DFT results

We ran r²SCAN+rVV10 on MoZn (Amm2) and found that its net magnetization is 0.00 Bohr magnetons per atom.
We ran B3LYP on PrCu₁₆Zn₇AlGe₇S₃₂ (No. 1) (remark: 4f moments left out) and found that its net magnetization is 0.00 Bohr magnetons per atom.
We ran r²SCAN+U+rVV10 on Ni(NO3)2 (P-1) (remark: the magnetic order is undecided) and found that its net magnetization is 0.11 Bohr magnetons per atom.
When Al35Si2P35 (P3m1) is calculated with DFT-r2SCAN, the net magnetization is 0.00 Bohr magnetons per atom.
We ran DFT-r2SCAN on arsenopyrite-type FeAsSe and found that its net magnetization is 0.00 Bohr magnetons per atom.
When Bi$_{24}$O$_{32}$(BO$_{4}$)(BO$_{3}$) (R3) is calculated with DFT-r2SCAN, the net magnetization is 0.00 Bohr magnetons per atom.
When Ac$_{2}$GaN$_{2}$ (Cmcm) is calculated with DFT-r2SCAN, the net magnetization is 0.00 Bohr magnetons per atom.
We ran DFT-r2SCAN on Hf$_{5}$Sn$_{2}$N$_{4}$ (P-6m2) and found that its net magnetization is 0.00 Bohr magnetons per atom.
When La$_{7}$Ni$_{4}$Sb$_{3}$Te$_{6}$ (P31m) is calculated with r²SCAN+rVV10, the net magnetization is 0.00 Bohr magnetons per atom.
We ran r²SCAN+U on Ni$_{6}$OF$_{10}$ (P-1) and found that its net magnetization is 0.00 Bohr magnetons per atom.
We ran DFT-r2SCAN on Sr$_{4}$Zr$_{2}$TiO$_{8}$Se$_{2}$ (Pc) and found that its net magnetization is 0.00 Bohr magnetons per atom.
When La$_{2}$Ag$_{2}$Bi$_{2}$Ta$_{3}$Sb$_{3}$O$_{22}$ (P23) is calculated with DFT-r2SCAN, the net magnetization is 0.00 Bohr magnetons per atom.
When CsSe$_{3}$S$_{3}$ (P1) is calculated with r²SCAN+rVV10, the net magnetization is 0.00 Bohr magnetons per atom.
We ran DFT-r2SCAN on Gd$_{5}$Ru$_{2}$O$_{12}$ (C2/m) and found that its net magnetization is 0.00 Bohr magnetons per atom.
When TlInW2O8 (P-3m1) is calculated with r²SCAN+rVV10, the net magnetization is 0.00 Bohr magnetons per atom.
We ran r²SCAN+rVV10 on CaSnTe2 (I41/amd) and found that its net magnetization is 0.00 Bohr magnetons per atom.
When Be$_{3}$Rh$_{2}$I$_{12}$ (P622) is calculated with DFT-r2SCAN, the net magnetization is 0.00 Bohr magnetons per atom.
When In7GaGe7O24(CO4) (P1) is calculated with DFT-r2SCAN, the net magnetization is 0.00 Bohr magnetons per atom.
We ran DFT-r2SCAN on Ta$_{15}$SnGeC$_{14}$ (P-3m1) and found that its net magnetization is 0.00 Bohr magnetons per atom.
We ran r²SCAN+U on LiMg4AlV4O10 (P21/m) and found that its net magnetization is 0.00 Bohr magnetons per atom.
We ran DFT-r2SCAN on Li$_{3}$Al$_{2}$O$_{4}$ (P-3m1) and found that its net magnetization is 0.00 Bohr magnetons per atom.
When Lu15IrO24 (R-3) is calculated with DFT-r2SCAN, the net magnetization is 0.00 Bohr magnetons per atom.
When Be3N2 (Ia-3) is calculated with DFT-HSE06, the net magnetization is 0.00 Bohr magnetons per atom.
We ran DFT-r2SCAN on MoOsAlSi$_{2}$ (I4mm) and found that its net magnetization is 0.00 Bohr magnetons per atom.
We ran r²SCAN+rVV10 on RbTaW$_{6}$S$_{14}$ (P-6) and found that its net magnetization is 0.00 Bohr magnetons per atom.
When HgZn$_{2}$(SeH)Se$_{2}$Cl (P2$_{1}$/m) is calculated with HSE06+D3, the net magnetization is 0.00 Bohr magnetons per atom.
We ran DFT-r2SCAN on Mn$_{2}$Fe$_{2}$Rh$_{5}$Hg$_{3}$ (I-4m2) (remark: the magnetic order is undecided) and found that its net magnetization is 0.00 Bohr magnetons per atom.
When CsBaTa2O6F (P4/mmm) is calculated with DFT-r2SCAN, the net magnetization is 0.00 Bohr magnetons per atom.
We ran DFT-r2SCAN on Fe5Ge (P-3m1) and found that its net magnetization is 2.15 Bohr magnetons per atom.
When Na$_{6}$BiS$_{2}$ (P-3m1) is calculated with r²SCAN+rVV10 (remark: the magnetic order is undecided), the net magnetization is 0.02 Bohr magnetons per atom.
When TaRu$_{3}$ (Pm-3m) is calculated with DFT-r2SCAN, the net magnetization is 0.00 Bohr magnetons per atom.
We ran r²SCAN+rVV10 on PbBi22TcAs8Se24 (P1) and found that its net magnetization is 0.00 Bohr magnetons per atom.